Ir3Au in R-3m, +2% biaxial strain in the (0001) plane by r²SCAN => near-Fermi-level density of states (DOS, window half-width ≈ 0.2 eV) 0.897 states/eV per atom, mean Fermi velocity ⟨v$_{F}$⟩ 5.357 10⁵ m/s, strain energy per atom 21.66 meV per atom, average of the two in-plane principal stresses (tension taken as positive) 10.95 GPa
Rb$_{2}$KNaAu$_{4}$Se$_{2}$S$_{2}$ in Imm2 by TASK => directionally averaged hole effective mass (harmonic mean) 1.082 m_e
TiCo$_{2}$Pt in P4/mmm by WC (remark: doubtful: it includes the strain energy of another functional's geometry) => E$_{form}$ -0.53 eV atom⁻¹
LaTaO$_{4}$ in I4$_{1}$/a, +3.6% biaxial strain in the (001) plane, other dimensions held by GGA-PBEsol => strain energy per atom 31.52 meV per atom, average of the two in-plane principal stresses (tension taken as positive) 9.119 GPa
Ti$_{3}$Rh$_{2}$Ag in P4/mmm by MACE-MPA-0 (machine-learned potential) => E$_{form}$ -0.48 eV atom⁻¹
CoWF$_{6}$ in R$\bar{3}$, on the lattice of MnWF6 by r²SCAN (remark: doubtful: it relaxed to a cell whose proportions differ from the given one's by over 8%) => magnetic moment 0.12 μ_B/atom
Zr$_{3}$Ti$_{3}$Ge$_{2}$As in P$\bar{6}$2m by GGA-PBEsol => bulk modulus 146 GPa
MgScTa in I4mm, on the lattice of MgScZr by LAK => near-Fermi-level density of states (DOS, window half-width ≈ 0.2 eV) 0.795 states/eV per atom, mean Fermi velocity ⟨v$_{F}$⟩ 3.413 10⁵ m/s
AcCuF$_{6}$ in C2/m by HISS => highest spin moment of any atom 1.362 μ_B
Pt$_{6}$CuSb in Fm$\bar{3}$m by r2SCAN+D3(BJ) => E$_{form}$ -0.17 eV atom⁻¹
Li$_{2}$CdSnTeSe$_{3}$ in Cm by MACE-MPA-0 (machine-learned potential) => isotropic shear modulus μ (Hill approximation) 12.60 GPa, polycrystalline Young's modulus (Hill) 32.62 GPa, Γ-point frequency of the computational cell's topmost phonon branch 330.5 cm^-1, ΔH$_{mix}$ relative to Li$_{2}$CdSnTe$_{4}$ (I$\bar{4}$2m) and Li$_{2}$CdSnSe$_{4}$ (I$\bar{4}$2m) 6.433 meV per atom, Poisson's ratio (Hill) 0.294, polycrystalline longitudinal sound velocity 3.125 km s⁻¹
rhombohedral LaFeO$_{3}$ in R$\bar{3}$c, +2.4% biaxial strain in the (0001) plane by GGA-PBEsol (remark: doubtful) => strain energy per atom 11.30 meV per atom, average of the two in-plane principal stresses (tension taken as positive) 6.472 GPa